GGA-PBEsol gives Co2Rh3NiAl6 [Immm] an energy of mixing from Rh5NiAl6 and Co5NiAl6 in the Immm structure of 21.57 meV/atom.
HISS predicts that Co₃Rh₂NiAl₆ [Immm, #71] (remark: doubtful: the cells may be in different spin or electronic states, so their differences needn't come from the stated change) has an energy of mixing from Rh5NiAl6 and Co5NiAl6 in the Immm structure of 110.7 meV/atom.